Simulation summary

Task: estimate the r2SCAN result for monoclinic Mo1 Zr5 in C2/m.
Answer: elastic stiffness C44 34.3 GPa, elastic stiffness C55 43.7 GPa, elastic stiffness C66 38.9 GPa, elastic stiffness C15 1.0 GPa, elastic stiffness C25 2.2 GPa and elastic stiffness C35 9.7 GPa

Task: estimate the r2SCAN result for monoclinic Hf3 N6 Sc1 Y2 in C2/m.
Answer: elastic stiffness C46 -5.3 GPa

Q: What does r2SCAN give for orthorhombic Co6 Nb1 Sc5 in Immm?
A: The elastic stiffness C11 is 215 GPa, the elastic stiffness C12 is 62.2 GPa, the elastic stiffness C13 is 74.1 GPa, the elastic stiffness C22 is 224 GPa, the elastic stiffness C23 is 65.7 GPa and the elastic stiffness C33 is 210 GPa.

Q: What does r2SCAN give for monoclinic Au1 S2 Se1 Sn4 in P2/m?
A: The elastic stiffness C46 is 15.3 GPa.

Task: estimate the r2SCAN result for trigonal O14 Ru3 Sr6 in P3.
Answer: elastic stiffness C11 100 GPa, elastic stiffness C12 34.3 GPa, elastic stiffness C13 47.6 GPa, elastic stiffness C33 53.8 GPa, elastic stiffness C44 32.0 GPa and elastic stiffness C14 3.6 GPa

Q: What does r2SCAN give for tetracalcium phosphate (Ca₄O(PO₄)₂)?
A: The elastic stiffness C44 is 37.8 GPa, the elastic stiffness C55 is 42.7 GPa, the elastic stiffness C66 is 42.2 GPa, the elastic stiffness C15 is 1.0 GPa, the elastic stiffness C25 is 1.8 GPa and the elastic stiffness C35 is 3.7 GPa.

Q: What does r2SCAN give for MgSn(CO3)2 in R-3?
A: The elastic stiffness C15 is -10.5 GPa.

Task: estimate the r²SCAN+U result for BaSn2VF8 in P-1.
Answer: elastic stiffness C11 37.4 GPa, elastic stiffness C12 22.1 GPa, elastic stiffness C13 18.6 GPa, elastic stiffness C22 73.8 GPa, elastic stiffness C23 26.9 GPa and elastic stiffness C33 85.0 GPa

Q: What does r²SCAN+rVV10 give for monoclinic C₄H₅CdN₂O₄P in P2₁/c?
A: The elastic stiffness C44 is 22.9 GPa, the elastic stiffness C55 is 8.9 GPa, the elastic stiffness C66 is 11.7 GPa, the elastic stiffness C15 is 4.5 GPa, the elastic stiffness C25 is 3.4 GPa and the elastic stiffness C35 is 1.8 GPa.

Task: estimate the r²SCAN+rVV10 result for triclinic C₁₁H₁₀ClNO₂S in P1̄.
Answer: elastic stiffness C44 5.2 GPa, elastic stiffness C55 7.4 GPa, elastic stiffness C66 4.2 GPa, elastic stiffness C14 -1.2 GPa, elastic stiffness C15 4.2 GPa and elastic stiffness C16 -1.7 GPa

Q: What does r²SCAN+U give for monoclinic Ba2 F10 V3 in C2/m?
A: The elastic stiffness C46 is 2.2 GPa.

Task: estimate the r2SCAN result for tetragonal Al5 Ni1 Pd4 in P4/mmm.
Answer: elastic stiffness C11 220 GPa, elastic stiffness C12 144 GPa, elastic stiffness C13 153 GPa, elastic stiffness C33 213 GPa, elastic stiffness C44 98.2 GPa and elastic stiffness C66 95.5 GPa

Q: What does r2SCAN give for orthorhombic Mg3 O4 Zn1 in Cmmm?
A: The elastic stiffness C44 is 140 GPa, the elastic stiffness C55 is 84.1 GPa and the elastic stiffness C66 is 139 GPa.

Task: estimate the r²SCAN+U result for rhombohedral Al1 Cr2 In1 O6 in R3.
Answer: elastic stiffness C11 383 GPa, elastic stiffness C12 167 GPa, elastic stiffness C13 146 GPa, elastic stiffness C33 331 GPa, elastic stiffness C44 119 GPa and elastic stiffness C14 -1.2 GPa

Task: estimate the r2SCAN result for Ce2Mo2C3 in C2/m.
Answer: elastic stiffness C46 -10.2 GPa

Q: What does r²SCAN+U give for triclinic Cr1 O5 Si1 Zn1 in P1̄?
A: The elastic stiffness C11 is 245 GPa, the elastic stiffness C12 is 90.7 GPa, the elastic stiffness C13 is 101 GPa, the elastic stiffness C22 is 249 GPa, the elastic stiffness C23 is 105 GPa and the elastic stiffness C33 is 254 GPa.